Within BEEF-vdW, the rhombohedral Mg-Ni-In compound Mg₃Ni₂In₂ (0001) surface [R-3m] (13.9 Å film) is found to have a workfunction of 3.02 eV.
Within r²SCAN+rVV10, the (001) facet of monoclinic CoVO₄ (cobalt vanadium oxide) [C2/m] (11.8 Å film) is found to have a computed band gap of 0.62 eV.
monoclinic Hg₈S₆TeSe [Cm] was studied in r2SCAN meta-GGA, where its mass density equals 7.551 g/cm3, its average nearest-neighbor distance equals 2.580 angstrom, its lattice parameter a equals 13.98 angstrom, its unit-cell parameter b equals 8.519 angstrom, its unit cell dimension c equals 10.17 angstrom and its lattice angle β of the conventional cell equals 133.3 degrees.
Within r²SCAN+SOC, the (110) facet of tetragonal Co₂ZnGe (cobalt zinc germanide) [P4/mmm] (4.0 Å film) is found to have a workfunction of 4.60 eV.
Within r2SCAN meta-GGA, tetragonal ordered Ta₇W₀.₅Mo₀.₅ [P4/mmm] is found to have a lattice parameter a of 6.568 angstrom and a unit cell dimension c of 6.573 angstrom.
A Re dopant on a Zn site in LiNbO3-type zinc tin trioxide (1 in 8) was studied in DFT (PBEsol), where its net spin magnetization integrated over the cell equals 3 μB.
orthorhombic Pt-Al-In-Ga compound PtAlIn₃Ga [I2₁2₁2₁] was studied in DFT (PBEsol), where its N(E) within ~0.4 eV of EF equals 0.326 states/eV per atom, its VRH shear modulus G equals 23.71 GPa, its modulus of elasticity (Hill average) equals 64.26 GPa, its maximum zone-centre phonon frequency ω_max of the modelled cell equals 274.6 cm⁻¹, its enthalpy of mixing ΔH_mix from the P4/mmm end members PtAl₄Ga and PtIn₄Ga equals 32.51 meV atom⁻¹ and its Poisson's ratio (Voigt–Reuss–Hill average) equals 0.355.
Within HSE06 hybrid DFT, Ti substituting for Al in Sr3Al2P4 [C2/c] (25% Ti) is found to have a computed electronic gap between occupied and empty levels of 1.003 eV, a net spin magnetization integrated over the cell of 1 μB and a maximum atom-resolved spin moment of 0.762 μB.
Within DFT (PBEsol), orthorhombic Sr-Mg-Pd compound SrMgPd [Pnma] is found to have a Debye temperature ΘD from the average sound velocity of 247.0 K.
Within r²SCAN+SOC, HfRh2Ag [P4/mmm] is found to have a N(E) within ~0.4 eV of EF of 0.804 states/eV per atom.
The (10-11) surface of TaNb6Co6 [R-3m] (12.6 Å film) was studied in r2SCAN meta-GGA, where its surface formation energy equals 3.00 J/m2.
Within DFT-LDA, monoclinic Nb₂V₂B₃ (niobium vanadium boride) [C2/m] is found to have a N(E) within ~0.4 eV of EF of 0.482 states/eV per atom.
Within r2SCAN meta-GGA, an In dopant on a Si site in tetragonal TiHf₂SiO₈ [I-4m2] (1 in 4) is found to have an energy of substitution of 7.90 eV.
Within SevenNet-0 (machine-learned potential), the (010) facet of monoclinic Pd₅Se (palladium selenide) [C2/m] (4.3 Å film) is found to have a surface formation energy of 0.82 J/m2.
Within HSE06 hybrid DFT, a neutral vacancy on the S sublattice (site 6 of 8) in monoclinic Mg₂Cd₅ZnS₈ (magnesium cadmium zinc sulfide) [Cm] (32-atom cell) is found to have a computed largest Eg near the Fermi energy of 2.412 eV and a computed electronic gap between occupied and empty levels of 2.412 eV.
Within r2SCAN meta-GGA, a slab cut parallel to the (110) plane of Zr-Pd-In compound ZrPd₂In (about 7 Å thick, with Pb for the outermost In) is found to have a workfunction of 4.01 eV.